Simulation summary

Within ωB97M-V/SMD//B3LYP-D4 with no outer waters, [Ce(C2O4)(OH)(H2O)5]⁺(aq) (square antiprismatic, singlet, ligand bound by 2 carboxyl O; ligand, in any protonation state: oxalate) is found to have a Ce IAO atomic charge of 1.42 e, a total IAO charge on the oxalate ligand of -1.20 e, an average net charge per water ligand from IAO population analysis of 0.20 e, a hydroxo ligand charge q(OH) from IAO population analysis of -0.20 e and an IAO charge on the most positive H of 0.435 e.